Calculated properties

formula  symmetry  case  theory  remark  result
Hf2C  R-3m, no. 166  -  r²SCAN+D4  -  magnetic moment 0.00 Bohr magnetons per atom
NiAl2TiO6  R3, no. 146  -  r²SCAN+U  -  heat of formation -2.91 eV per atom
LaMg2PN4  P3_121, no. 152  -  r2SCAN meta-GGA  -  magnetic moment 0.00 Bohr magnetons per atom
W4Mo  I4/mmm  (001) surface  r2SCAN meta-GGA  -  work function Φ 2.92 eV
V5Ge3  I4/mcm, no. 140  face: (0 0 1)  r2SCAN meta-GGA  -  {001} Wulff area fraction 3 %
Sn2WO5  P2_1/c, no. 14  -  r²SCAN+rVV10  -  atomic volume 16.4 A^3/atom
KNbN2  P3_121, no. 152  -  r2SCAN meta-GGA  -  calculated band-gap energy 1.99 eV
Sb2(PO4)2(P2O7)  P-3  -  HSE06 hybrid DFT  -  calculated direct gap E_g^dir 3.79 eV; bandgap calculated with spin–orbit coupling (SOC) 3.55 eV
Na2B5C2N3  C222_1, no. 20  -  r2SCAN meta-GGA  -  formation energy with respect to competing phases 21 meV atom⁻¹; cohesion energy 6.00 eV per atom
SrVN2  P4/nmm  -  r²SCAN+rVV10  -  density 5.04 g/cc; formation energy with respect to competing phases 99 meV atom⁻¹; cohesion energy 5.44 eV per atom
TlTeO4  R-3m  -  r²SCAN+rVV10  the magnetic order is undecided  magnetic moment 0.06 Bohr magnetons per atom
Li2LaAlO4  I-42m, no. 121  -  r²SCAN+U ΔSCF, scaled to measurement  -  estimated lowest 4f→5d absorption energy of Ce³⁺ 3.37 eV
Os5Ga2Si6 (112) surface  I4_122, no. 98  -  r²SCAN+rVV10  may be polar  surface energy per unit area 2.55 J m⁻²
Ag2GeTeS2  Imm2  P on S's site  the study of a defect (r²SCAN+rVV10, against HSE06's band edges)  -  mid-gap defect formation energy in the most favourable chemical-potential limit 0.91 eV
In2Te2Se  Cc, no. 9  -  r²SCAN+rVV10  -  atomic volume 33.9 A^3/atom
Gd8Ta7ReO32  C2, no. 5  -  r2SCAN meta-GGA  -  heat of formation -3.39 eV per atom